Calculated properties

compound	system	functional	remark	result
Ru(0001), with a quarter layer of O in hcp hollows (2×2)	surface Ru atom (bonded to H, O and 9 Ru; 1.1 Å below the adsorbate-free surface's top heavy atom; one of 2 alike) beside the adsorbed product of the step Ru(dmbd)(CO)3 → C9H9O3Ru* + H* (Ru(dmbd)(CO)3 dissociates at a C-H bond of one of the diene's methyls; dmbd = 2,3-dimethylbutadiene), coverage 0.99 per nm²	RPBE ΔSCF on r2SCAN+rVV10 geometries	its lab check passed, but had no case like this; the product may have lower forms	core-level Ru 3d5/2 binding energy (from the Fermi level, calibrated to one measured line) 280.04 eV; core-level Ru 3d5/2 binding-energy shift (relative to the substrate's own line) 0.05 eV
bare RuAl(110)	surface Ru atom (bonded to H, 6 Al and 4 Ru, and to Si of the adsorbate; 0.1 Å above the adsorbate-free surface's top heavy atom) beside reacted SiH2 (split into SiH (on Ru) and H (on Ru)), coverage 1.00 per nm²	PBEsol ΔSCF on r2SCAN+rVV10 geometries	its lab check passed, but had no case like this; its calibration, in a metal, may not carry over; other products may be lower	core-level Ru 3d5/2 binding energy (from the Fermi level, calibrated to one measured line) 279.02 eV
gaseous bis(ethylcyclopentadienyl)ruthenium (Ru(EtCp)2)	Ru atom (bonded to 10 C), free gas-phase molecule	RPBE ΔSCF on r2SCAN+rVV10 geometries	its lab check passed, but lacked some of these elements; its calibration, in a metal, may not carry over; less sure for a transition metal in a compound	core-level Ru 3d5/2 binding energy (from the vacuum level, calibrated to one measured line) 285.37 eV
fluorinated m-HfO<sub>2</sub>(-111) at a coverage of 18.3 F atoms nm⁻²	Ru atom (bonded to 4 O) of intact adsorbed RuO4, 0.76 nm⁻² coverage	PBEsol ΔSCF on r2SCAN+rVV10 geometries	its lab check passed, but had no case like this; the surface is metastable, as it has a lower form; its calibration, in a metal, may not carry over; a bond of the surface opens; less sure, as electrons probably drifted into a level that the hole pulls down; functionals disagree widely; less sure for a transition metal in a compound	core-level Ru 3d5/2 binding energy (from the vacuum level of the adsorbate-free surface, calibrated to one measured line) 294.37 eV
dehydrated a-SiO<sub>2</sub> surface carrying free OH groups (1.4 per nm²) alongside strained, exposed Si atoms	Ru atom (bonded to H and 10 C) of intact adsorbed (2,4-dimethylpentadienyl)(ethylcyclopentadienyl)ruthenium, 0.69 nm⁻² coverage	HSE06 ΔSCF on r2SCAN+rVV10 geometries	its lab check passed, but had no case like this; one small patch, and a learned potential made the glass; the surface is metastable, as it has a lower form; its calibration, in a metal, may not carry over; less sure for a transition metal in a compound	core-level Ru 3d5/2 binding energy (from the vacuum level of the adsorbate-free surface, calibrated to one measured line) 287.66 eV